Formula	Space group	System	Theory	Remark	Result
CaCu2Si2	I4/mmm	Ge substituting for Si, 25% Ge	MS2	-	density of states within about 0.4 eV of the Fermi energy 0.306 states/eV per atom
PdNb₂S₃Se₃	-	2D form	r²SCAN	-	density of states within about 0.4 eV of the Fermi energy 0.150 states/eV per atom
HfNbZr2O8	Fmm2	neutral Nb-on-Zr antisite, 24-atom cell	PBEsol	doubtful: the average over energy may be far from the value at the Fermi level itself, and can even change the other way	density of states within about 0.4 eV of the Fermi energy 0.401 states/eV per atom
cubic IrAl₃	No. 221	-	revTPSS	-	density of states within about 0.4 eV of the Fermi energy 0.284 states/eV per atom
δ-MoN	No. 186	W dopant on a Mo site (W_Mo) (site 2 of 2), site fraction 1/16	r2SCAN+rVV10	-	density of states within about 0.4 eV of the Fermi energy 0.364 states/eV per atom
rock salt HfC	-	Zr dopant on a Hf site (Zr_Hf), site fraction 1/16	PBE	-	density of states within about 0.4 eV of the Fermi energy 0.142 states/eV per atom
α-Sr₂VO₄	-	-	r²SCAN	-	density of states within about 0.4 eV of the Fermi energy 0.266 states/eV per atom; spin polarisation of the electronic states near the Fermi level 94.86 %; maximum site-projected spin moment 0.795 μB
LaYAl6	P-6m2	-	PBE	-	density of states within about 0.4 eV of the Fermi energy 0.332 states/eV per atom; ΔE_mix vs. P63/mmc YAl₃ and P63/mmc LaAl₃ 12.16 meV atom⁻¹; VRH shear modulus G 41.58 GPa; Hill-averaged Young's modulus 103.3 GPa; highest Gamma-point phonon wavenumber of the calculated cell 319.4 cm⁻¹; Poisson's ratio (Voigt–Reuss–Hill average) 0.242
cubic KBi₂	No. 227	-	revPBE	doubtful: the k-mesh, or the interpolation on it, may be too coarse	density of states within about 0.4 eV of the Fermi energy 0.314 states/eV per atom
tetragonal Sr₂TiFeO₆	No. 123	Pt dopant on a Ti site (Pt_Ti), site fraction 1/4	LDA	-	density of states within about 0.4 eV of the Fermi energy 0.176 states/eV per atom; spin polarisation of the electronic states near the Fermi level -35.37 %; maximum site-projected spin moment 2.922 μB
tetragonal MnCrFe₈B₄Si₂	No. 87	-	LDA	-	density of states within about 0.4 eV of the Fermi energy 1.097 states/eV per atom; spin polarisation of the electronic states near the Fermi level -13.66 %; maximum site-projected spin moment 1.591 μB
L10 MnGa	P4/mmm	neutral Mn vacancy, 32-atom cell	vdW-DF-C09	-	density of states within about 0.4 eV of the Fermi energy 0.557 states/eV per atom; spin polarisation of the electronic states near the Fermi level -25.64 %; net spin magnetic moment per cell 35.76 μB; maximum site-projected spin moment 2.579 μB